Simulation summary

## a regular Si-Si bond near the interface of SiO2 on Si0.75Ge0.25(001) strained to Si, 1.6 Å into the Si0.75Ge0.25 from interface 1, at a site bonded to 1 O + 3 Si
hybrid DFT (HSE06) results
remark: one site in one model
shortest distance across the site, Si-Si (charge state +2): 3.20 Å

## a regular Si-Si bond near the interface of SiO2 on Si(001) under 1.5% biaxial compression, 1.5 Å into the Si from interface 1, at a site bonded to 1 O + 3 Si
hybrid DFT (HSE06) results
remark: one site in one model
shortest distance across the site, Si-Si (charge state 0): 2.30 Å